Calculated properties

Calculations on the V-doped (10-12)[1-210] symmetric tilt GB in hcp Ru (solute concentration at the boundary of 1 atom/0.69 nm²) with PBEsol (remark: the same calculation in r2SCAN missed its lab check) yield an E<sub>seg</sub>,min (from a bulk Ru substitutional site, negative if bound) of -0.41 eV.
With r²SCAN, we obtain for cubic nickel monoaluminide (NiAl) (Pm-3m) (under [210] uniaxial tensile stress) a bond length d of the most stretched Ni–Ni pair at a tensile strain of 27.5% of 3.734 Å.
Calculations on the gas-phase ion-pair formation e⁻ + PH(NEtMe)2 → P(NEtMe)2⁺ + H⁻ + e⁻ with CCSD(T)//ωB97X-D3(BJ) (remark: not checked against measurements) yield a thermodynamic energy threshold E<sub>thr</sub> at 0 K of 7.81 eV.
With LC-ωPBE-D3(BJ)/SMD//B3LYP-D4, we obtain for the oxidative attack of Br<sub>2</sub> on the In–Sb bond of the In(OH)<sub>2</sub>(H<sub>2</sub>O)–SbH<sub>2</sub> cluster model of InSb in water (reactants plus 3 explicit H2O, etchant conc. 1 M, multistep oxidative route) (remark: this method missed its lab check; the metal has fewer neighbors than in many solids, so may react far more easily than its film; the metal may hold too few waters; ωB97M-V's barriers on metals are below measured ones) a ΔG‡ at 25 °C (maximum rise in G from the reactants or any prior minimum) of 30.2 kJ/mol and a log10(k<sub>Eyring</sub>/s⁻¹) per bond at 25 °C with 1 mol/L etchant of 7.5.
Calculations on F at a vacancy trap site in hexagonal hafnium (Hf) (P6<sub>3</sub>/mmc) (fluorine with 3 Hf in its first coordination shell) with r2SCAN+rVV10 on rescaled r2SCAN geometries (remark: not checked against measurements) yield a binding energy E<sub>b</sub> between the vacancy and the F interstitial (zero-point vibrations omitted, positive if binding is favourable) of 0.72 eV and a trapping energy of interstitial fluorine at the vacancy (positive if trapping is favourable, including r2SCAN zero-point energy) of 0.71 eV.
Calculations on a parallel WSi<sub>2</sub>N<sub>4</sub> bilayer with the top layer sliding from AbBcBbA BcCaCcB to AbBcBbA CaAbAaC stacking (strain: -2% biaxial, stacking order: bottom → top, anions: uppercase) with rev-vdW-DF2 (remark: not checked against measurements) yield an a (constrained to the lattice constant of an identically strained monolayer) of 2.851 Å, a change in the electrostatic potential step (top vacuum minus bottom vacuum) of -221.2 mV, a switchable 2D sheet polarization (half the size of the change in dipole per area normal to the plane) of 0.979 pC/m, a maximum interlayer shear stress of 426 MPa, a 2D elastic coefficient C11 for an individual layer of 628.9 N/m and a 2D elastic coefficient C12 for an individual layer of 194.5 N/m.
Calculations on the loss of one I atom from adsorbed MoO<sub>2</sub>I<sub>2</sub> to the Mo(321) surface, leaving MoO<sub>2</sub>I* and I*, at an iodine precoverage of 5.4 atoms per nm² (slab cell with a surface area of 1.11 nm²) with optB88-vdW//rev-vdW-DF2 (remark: the same calculation in rev-vdW-DF2 missed its lab check on clean surfaces' barriers; the layer rearranges into a higher form than its reference, and a lower one may exist; the saddle has no imaginary mode on a rigid slab) yield a forward activation barrier from the adsorbed reactant of 1.41 eV.
With r²SCAN, we obtain for a recoil event initiated on the gallium sublattice of cubic gallium(III) phosphide (GaP) (F-43m) (single 14.3 eV recoil event, 4 P nearest neighbours, 144-atom supercell at 0 K, initial velocity ~3° from [111] and 3° from the vector to one of those neighbours, aimed to miss the P atom 2.4 Å ahead by 0.1 Å) (remark: not checked against measurements) a total formation energy of the relaxed residual defects of 7.16 eV.
With HSE06 on r2SCAN geometries, we obtain for an O atom (bonded to 3 In and 1 Zn; 3.25 Å from the defect) at an O vacancy (charge 0; the missing O was bonded to 2 In, 1 Ga and 1 Zn; nearest metals Ga at 2.2 Å, Zn at 2.2 Å, In at 2.3 Å, In at 2.6 Å and In at 3.0 Å) in a-InGaZnO (In:Ga:Zn = 2:1:1) (remark: such values missed their lab check; a learned potential made the glass; includes a lasting rearrangement of the glass) a ¹⁷O QCC (C_Q) of 1.91 MHz.
Calculations on the oxidation of Si(OH)F<sub>2</sub>-CH<sub>2</sub>SiH<sub>3</sub> at its Si-C bond by HO<sub>2</sub>⁻ ion in water (cluster model of SiC or SiCO) (reactants plus 3 explicit H2O, etchant conc. 1 M, multistep oxidative route) with B3LYP-D4/C-PCM (remark: this method missed its lab check; B3LYP-D4 and ωB97M-V disagree, so the saddle may be misplaced) yield a Gibbs free energy at 25 °C of the upper point relative to the lower point (points taken from the ωB97M-V barrier) of 88.4 kJ/mol.
With HSE06 on r2SCAN geometries, we obtain for an O atom (bonded to 3 Ga; 2.91 Å from the defect) at an O vacancy (charge +2; the missing O was bonded to 3 Ga; nearest metals Ga at 1.9 Å, Ga at 2.2 Å, Ga at 2.9 Å, Ga at 3.0 Å and Ga at 3.2 Å) in Ga<sub>2</sub>O<sub>3</sub> (amorphous) (remark: such values missed their lab check; a learned potential made the glass; includes a lasting rearrangement of the glass) a ¹⁷O QCC (C_Q) of 6.29 MHz.
Calculations on an O atom (bonded to 2 Ga and 1 Zn; 2.81 Å from the defect) at interstitial H (charge -1; as a hydroxyl; nearest metals Zn at 2.3 Å, Zn at 2.4 Å, In at 2.6 Å, Ga at 2.6 Å and Ga at 2.7 Å) in a-InGaZnO (In:Ga:Zn = 2:3:1) with HSE06 on r2SCAN geometries (remark: such values missed their lab check; a learned potential made the glass; metals trap two of the electrons, and in HSE06 such forms are almost never as stable as charge +1; includes a lasting rearrangement of the glass) yield a ¹⁷O QCC (C_Q) of 4.63 MHz.
With r2SCAN+rVV10, we obtain for a CuInP2S6-type monolayer of CuSbP2Se6 (relaxed from a polar start, dipole pointing up) (remark: another form is lower than the polar one) a lattice parameter a of 6.517 Å.
With r2SCAN with semicore states, we obtain for an O atom (bonded to 1 In and 2 Zn at 1.89 to 2.14 Å) in a-InGaZnO (In:Ga:Zn = 2:1:3) (defect-free, melt-quenched sample 4) (remark: such values missed their lab check; a learned potential made the glass) a ¹⁷O QCC (C_Q) of 3.44 MHz.
With optB86b-vdW on r2SCAN geometries, we obtain for Ru on Si's site in Ni2Si (Pnma) (remark: not checked against measurements) a Ru impurity formation energy, referenced to bulk Ru and bulk Si of 2.99 eV.
With G0W0@ωB97X-D3(BJ)//ωB97X-D3(BJ), we obtain for gaseous Rh(CO)(NH3) (name: ammine(carbonyl)rhodium) (remark: not checked against measurements) a binding energy of occupied level 13, counted from the highest, with levels of like energy grouped of 33.6 eV.